Calculated properties

| Crystal | Case | Functional | Remark | log10 of the rate in s⁻¹ at which a free site reacts over the barrier with the gas at 1 Torr, 600 °C | log10(k/s⁻¹) from the adsorbed state at 25 °C | log10(k/s⁻¹) from the adsorbed state at 250 °C | log10(k/s⁻¹) from the adsorbed state at 600 °C |
|---|---|---|---|---|---|---|---|
| TiO2 (rutile, P4₂/mnm, clean (110) surface) | etch step SOCl2(g) → Cl (on 1 Ti) + SOCl (on 1 O and 1 Ti) (SOCl2 breaking its S-Cl bond), surface unit cell of 1.15 nm² | transition-state theory on r2SCAN+rVV10 | not checked against measurements; sensitive to the slab's thickness | 4.1 | 8.1 | 9.7 | 10.6 |